| crystal | space group | functional | remark | result |
|---|---|---|---|---|
| MoNb5N6 | Cmmm | SevenNet-0 (machine-learned potential) | without LO-TO splitting | ω_max(Γ) 723 cm⁻¹ |
| PtTi3Si4 | Amm2, no. 38 | PBEsol | - | calculated VBM–CBM gap 0.00 eV |
| WMoRu6 | P-6m2, no. 187 | RPBE | - | density of electronic states g(E) within roughly 0.2 eV on either side of the Fermi level 1.046 states/eV per atom |
| CdHgTe2 | P-4m2 | PBE+D3 | without LO-TO splitting | ω_max(Γ) 164 cm⁻¹ |